Mg3MoO6 (R3) | an optimally tuned hybrid with spin-orbit coupling | calculated band gap: 4.56 eV
Cu3ZrSe3 (R-3) | HSE06 | calculated band gap: 0.29 eV
CdZn11Mo12O48 (C2) | r²SCANh | calculated band gap: 3.42 eV
Ir2TaGa (P4/mmm) | r2SCAN | calculated band gap: 0.00 eV
Ba2Sn3S8 (C2/m) | r2SCAN | calculated band gap: 1.37 eV
ZnBe2S3 (Fdd2) | HSE06 | calculated band gap: 4.10 eV
Mn3AlC (Pm-3m) | r2SCAN | calculated band gap: 0.00 eV
CaPbSe2 (P4/mmm) | r²SCAN+rVV10 | calculated band gap: 0.90 eV
Ca3Al2O6 (R-3m) | HSE06 | calculated band gap: 4.70 eV
Al2GeS (I-42d) | r2SCAN | calculated band gap: 1.48 eV
Gd2Os (Pnma) | r²SCAN+rVV10 | calculated band gap: 0.00 eV
Ba3Ru2IrO9 (R-3m) | r2SCAN | calculated band gap: 0.00 eV
CsAg2BiS3 (P2_1/c) | DD-r²SCANH with spin-orbit coupling | calculated band gap: 1.47 eV
ordered Mg0.8Hg0.2Se (R3m) | HSE06 | calculated band gap: 1.72 eV
Bi2GeO5 (Cmc21) | an optimally tuned hybrid with spin-orbit coupling | calculated band gap: 4.01 eV [experiment: Bi2GeO5 (orthorhombic, Cmc21): optical gap 3.35 eV (powder, nanostructure, from absorption edge near 370 nm, nanosheet microflowers, UV-vis diffuse reflectance)]
LiSi2P3 (Cc) | HSE06 | calculated band gap: 1.46 eV
BiSbTe3 (R3m), start: HSE06 | GW (G0W0@HSE06) | calculated band gap: 0.72 eV
Be15SnTe8S8 (C2) | DD-r²SCANH with spin-orbit coupling | calculated band gap: 1.75 eV
AuSc7B24O48 (C2) | HSE06 | calculated band gap: 3.06 eV
KCuZnTe2 (I-4m2) | HSE06 | calculated band gap: 1.80 eV
Ba6HfO8 (Fm-3m) | DD-r²SCANH with spin-orbit coupling | calculated band gap: 4.76 eV
SrPbO2 (P2_1/m) | HSE06 | calculated band gap: 1.88 eV
Na2Ti2O5 (C2/m) | HSE06 | calculated band gap: 4.87 eV
Lu16V15O60(PO4) (I-4m2) | HSE06 | calculated band gap: 4.51 eV